Simulation summary

Calculations on PRhSm in I4₁md (on the lattice of LaRhP) with HSE12s yield a calculated E_g of 0.0 eV. Calculations on GaGeLiSe₄ in I4̄ with MACE-MPA-0 (machine-learned potential) yield a formation energy per atom of -0.6 eV/atom.